Computed values

formula; space group; method; result
C3H3O3F4; C2/c; r²SCAN+rVV10; "mean net atomic charge of C from Bader analysis 1.45 e; mean net atomic charge of H from Bader analysis 0.65 e; mean net atomic charge of O from Bader analysis -1.23 e; mean net atomic charge of F from Bader analysis -0.66 e"
YPtAl₁₁; C2/m, no. 12; DFT-r2SCAN; "mean net atomic charge of Y from Bader analysis 1.57 e; mean net atomic charge of Pt from Bader analysis -4.21 e; mean net atomic charge of Al from Bader analysis 0.24 e"
Sr₂CaAg₂Al₇; R3̄m, no. 166; DFT-r2SCAN; "mean net atomic charge of Sr from Bader analysis 1.20 e; mean net atomic charge of Ca from Bader analysis 1.41 e; mean net atomic charge of Ag from Bader analysis -1.44 e; mean net atomic charge of Al from Bader analysis -0.13 e"
CsNa3Sr4Cl12; Im-3; r²SCAN+rVV10; "mean net atomic charge of Cs from Bader analysis 0.88 e; mean net atomic charge of Na from Bader analysis 0.90 e; mean net atomic charge of Sr from Bader analysis 1.63 e; mean net atomic charge of Cl from Bader analysis -0.84 e"
A15 Mo; -; DFT-r2SCAN; mean net atomic charge of Mo from Bader analysis 0.00 e
Ca₂IrGa₃; R3̄m, no. 166; DFT-r2SCAN; "mean net atomic charge of Ca from Bader analysis 1.31 e; mean net atomic charge of Ir from Bader analysis -1.46 e; mean net atomic charge of Ga from Bader analysis -0.39 e"
C12H8BrClN2O4; P-1; r²SCAN+rVV10; "mean net atomic charge of C from Bader analysis 0.26 e; mean net atomic charge of H from Bader analysis 0.18 e; mean net atomic charge of O from Bader analysis -0.86 e; mean net atomic charge of N from Bader analysis -0.47 e; mean net atomic charge of Br from Bader analysis -0.04 e; mean net atomic charge of Cl from Bader analysis -0.20 e"
C₅H₆ClNO₄S₂; P2₁/c, no. 14; r²SCAN+rVV10; "mean net atomic charge of C from Bader analysis 1.04 e; mean net atomic charge of H from Bader analysis 0.13 e; mean net atomic charge of O from Bader analysis -1.19 e; mean net atomic charge of N from Bader analysis -1.33 e; mean net atomic charge of S from Bader analysis 0.17 e; mean net atomic charge of Cl from Bader analysis -0.19 e"